First-principles data

methylated a-SiO$_2$ slab modeling SiOCH, bearing 2.8 Si-CH$_3$ groups and 1.4 OH groups per nm², reaction O-H* + RuCpEt(CO)2 → O-Ru(C5H5)(CO)2* + C2H6 (RuCpEt(CO)2 = dicarbonyl(cyclopentadienyl)(ethyl)ruthenium), surface cell area 1.45 nm² | rev-vdW-DF2//r2SCAN+rVV10 (remark: not checked against measurements; one patch of a glass that a learned potential made; the slab may have a lower form) | reaction energy to the adsorbed products, relative to the separated reactants: -0.77 eV | E(separated products) − E(separated reactants): -0.46 eV | by-product desorption energy: 0.31 eV
H_O in low-density a-InGaZnO$_4$ (4.75 g/cm³), averaged over sites, Fermi level at E$_C$, chemical potentials from ½O$_2$ and ½H$_2$ | HISS (remark: a learned potential made the glass; not checked against measurements) | ΔE$_f$ (charge +1): 3.86 eV
substitutional gadolinium at the Hf site in the 180° polarization domain wall lying on (010) in Pca2_1 Hf$_{0.5}$Zr$_{0.5}$O$_2$, tetragonal pattern unchanged across the wall, polar layers unshifted, cations ordered in alternating planes ⊥ c, charge q = -1, defect position (0, 0, 0) in nonpolar parent-cell coordinates, wall area 53 Å²/defect | r2SCAN on r2SCAN+rVV10 geometries (remark: not checked against measurements; the wall is held partway through a step, so it depends on the defects' spacing; uncorrected for its images' field, which can attract the wall) | defect–domain-wall binding energy (positive = attractive): 0.093 eV
reaction Rh(acac)(cod)(g) + 11/4 chd(g) → Rh(s) + 55/12 C6H6(g) + 2 CO(g) + 27/4 H2(g), acac: acetylacetonate, chd: 1,3-cyclohexadiene, cod: 1,5-cyclooctadiene | RPBE//rev-vdW-DF2 (remark: this method missed its lab check, putting depositions too far uphill) | electronic contribution to the reaction energy: 1.88 eV | Gibbs reaction energy at 200 °C, all gases at 1 bar each: -5.75 eV | Gibbs reaction energy at 300 °C, all gases at 1 bar each: -7.02 eV | Gibbs reaction energy at 400 °C, all gases at 1 bar each: -8.29 eV
amorphous In-Ga-Zn oxide (In:Ga:Zn = 1:3:6), O atom (neighbours Ga at 1.87 Å (which has 5 O), Zn at 1.94 Å (4 O), Zn at 2.02 Å (5 O), Zn at 2.33 Å (5 O); 2.52 Å from the defect) at interstitial H (charge 0; as H on metal; nearest metals Zn at 1.8 Å, Zn at 1.8 Å, Zn at 2.1 Å, Zn at 2.4 Å and Ga at 3.0 Å) | LAK on r2SCAN geometries (remark: a learned potential made the glass; the structure isn't a minimum in HSE06; this form is never the stable one in HSE06) | oxygen-17 isotropic hyperfine coupling (HFC): -18.6 MHz | principal ¹⁷O hyperfine coupling constant of smallest magnitude: -2.8 MHz | principal ¹⁷O hyperfine coupling constant of intermediate magnitude: -3.0 MHz | principal value of A(¹⁷O) with the largest magnitude: -49.9 MHz
gaseous Si(iPr)Cl3, name: trichloro(isopropyl)silane | ωB97M-V without VV10//ωB97X-D3(BJ) (remark: not checked against measurements) | electronic contribution to the mean static polarizability: 15.1 Å3
SrNbO$_3$/t-PbZr$_{0.5}$Ti$_{0.5}$O$_3$ (P4mm)/SrNbO$_3$ (001) junction with SrO-terminated electrodes at zero bias (short circuit), 17 cation planes thick, ending in (Zr,Ti)O2, ordered alloy, cubic perovskite SrNbO3 strained to fit the film, abrupt single-domain model, planes counted from the interface that the polarization points away from | r2SCAN+rVV10 (remark: not checked against measurements) | LDOS at E$_F$ (cation plane 7): 0.0048 per eV per cation | LDOS at E$_F$ (cation plane 8): 0.0024 per eV per cation | LDOS at E$_F$ (cation plane 9): 0.054 per eV per cation | LDOS at E$_F$ (cation plane 10): 0.0099 per eV per cation | LDOS at E$_F$ (cation plane 11): 0.21 per eV per cation | LDOS at E$_F$ (cation plane 12): 0.033 per eV per cation
bare (110) face of molybdenum, full inhibitor layer of 1-octanethiol (bound by OctSH → C8H17S* + ½ H2), 1.54 nm² surface unit cell, packing density 5.9 molecules/nm² | RPBE//r2SCAN+rVV10 (remark: r2SCAN+rVV10 missed its lab check on layers' densities and losses) | total reaction energy of the layer divided by its number of molecules: -0.76 eV | reaction energy for returning the most weakly bound molecule to the layer: 0.42 eV